First-principles data

CuAu₂TaS₄ [P4̄2m] by r²SCAN → bulk modulus B_0 39 GPa
Li₆BaHf₂Ti₆O₂₀ [R3̄] by r2SCAN+U → bulk modulus B_0 95 GPa
HfGa₂Al [P4/mmm] by r²SCAN → bulk modulus B_0 108 GPa
BeSiP₂ [I4̄2d] by r2SCAN+rVV10 → bulk modulus B_0 101 GPa
NbOsSb [F4̄3m] by r²SCAN → bulk modulus B_0 196 GPa
LiMgCd₃Zn₃InS₉ [Pm] by r2SCAN+rVV10 → bulk modulus B_0 45 GPa
MgSi₄C₄O [R3m] by r2SCAN+rVV10 → bulk modulus B_0 207 GPa
ZrAgHg [Pnma] by r²SCAN → bulk modulus B_0 102 GPa
Sr₂Nb₇O₁₀ [I4/mmm] by r²SCAN → bulk modulus B_0 193 GPa
KTa₁₀Nb₄S₄ [P4/mmm] by r²SCAN → bulk modulus B_0 85 GPa
NiAl3V4O16 [P-1] by r2SCAN+U → bulk modulus B_0 112 GPa
BaCuInS₃ [Cmcm] by r²SCAN → bulk modulus B_0 58 GPa